rev-vdW-DF2//r2SCAN+rVV10 predicts that the reaction Mo(CO)5* + H2 → Mo(CO)5(H2) (which leaves the surface) on methylated amorphous SiO2 (a model of SiOCH), with 2.8 Si-CH3 and 1.4 OH per nm², carrying the product of Mo(CO)6 → Mo(CO)5* + CO (1.45 nm² cell) (remark: not checked against measurements; one patch of a glass that a learned potential made; the slab may have a lower form) has a reaction barrier from the adsorbed state of 0.46 eV, a ΔE‡ relative to the separated reactants of 0.36 eV, an energy change of reaction from isolated reactants to adsorbed products of -0.07 eV, a reaction energy between isolated reactants and isolated products of 0.37 eV and a gaseous product desorption energy of 0.44 eV.

optB88-vdW//r2SCAN+rVV10 gives the reaction MoO2(acac)2 → MoO2(acac)* + acac* (MoO2(acac)2 = bis(acetylacetonato)dioxomolybdenum) on Cu(111) (clean surface) (lateral cell area: 1.48 nm²) (remark: r2SCAN+rVV10 missed its lab check on barriers; a higher saddle may lie on the way; crowded by its periodic images; the saddle may be that of another motion) a reaction barrier from the adsorbed state of 1.49 eV and a ΔE‡ relative to the separated reactants of -0.12 eV.

ωB97M-V//r2SCAN+rVV10 gives the reaction C2H5S2* + H* → ethanedithiol at a full inhibitor layer of 1,2-ethanedithiol (bound by ethanedithiol + OH* → C2H5S2* + H2O; 3.3 per nm²) on a-HfO2 slab with 6.7 surface OH per nm² (lateral cell area: 1.19 nm²) (remark: r2SCAN+rVV10 missed its lab check on layers' densities and losses; one patch of a glass that a learned potential made) an E_a of 0.93 eV, a ΔE_rxn (adsorbed products) of 0.58 eV, a ΔE_rxn to the separated products of 1.84 eV and a gaseous product desorption energy of 1.25 eV.

rev-vdW-DF2//r2SCAN+rVV10 predicts that the reaction Ru(EtCp)* + H2 → RuH(EtCp)* + H* (with that H on an atom that held the fragment) on β-Si3N4(0001) with 6.0 OH and 6.0 NH per nm², carrying the product of O-H* + Ru(EtCp)(NC4H4) → O-Ru(EtCp)* + pyrrole (lateral cell area: 1.50 nm²) (remark: not checked against measurements; the slab has a lower form) has a reaction barrier from the adsorbed state of 1.08 eV, a ΔE‡ relative to the separated reactants of 0.55 eV and an energy change of reaction from isolated reactants to adsorbed products of -0.05 eV.